DFT results

HSE06 hybrid DFT predicts that the (001) surface of cubic SrPdP (space group No. 198) (thickness t = 6.4 Å) (remark: doubtful: it includes the strain energy of another functional's geometry) has a surface energy σ of 1.0 J/m2.

DFT-LDA predicts that germanium on the aluminum site (GeAl) (site 2 of 3) in monoclinic In4Al3P3As4 (space group No. 8) (1-in-9 replacement) (remark: doubtful) has a net spin magnetic moment per cell of 0.000 μ_B and a maximum spin magnetic moment on a single atom of 0.000 μ_B.

v2-sregTM gives a (100) surface slab of RhPdAs (slab thickness of about 8 Å, surface indexed in the ordered cell) a computed band gap Eg of 0.0 eV.

HSE06 hybrid DFT predicts that C substituting for N (site 2 of 6) in ScAl2N3 (space group Cm) (16.7% C) has a computed energy gap between occupied and unoccupied states of 0.000 eV.

PBEsol+DMFT gives a neutral vacant iridium site (VIr) in tetragonal Fe2IrCo2NiGa2 (space group No. 115) (32-atom host supercell) a largest persistent d-electron local moment in the paramagnet of 2.482 μ_B and an instantaneous d-shell moment (maximum over sites) of 2.713 μ_B.

HSE06 hybrid DFT gives Ta substituting for Cd in CdAs2 (space group I4122) (1 in 8) (remark: doubtful: the moment doesn't fit the electron count, so bands are partly filled on this k-mesh) a computed energy gap between occupied and unoccupied states of 0.000 eV, a net spin magnetic moment per cell of 2 μ_B and a maximum spin magnetic moment on a single atom of 1.116 μ_B.

r2SCAN meta-GGA predicts that trigonal LaPt3PdB (space group No. 162) has a near-Fermi-level density of states (DOS, window half-width ≈ 0.4 eV) of 0.322 states/eV per atom.

DFT (PBEsol) predicts that neutral antisite indium on the scandium sublattice (InSc) in tetragonal ScHf4In5 (space group No. 123) (40-atom host supercell) has a near-Fermi-level density of states (DOS, window half-width ≈ 0.4 eV) of 0.629 states/eV per atom.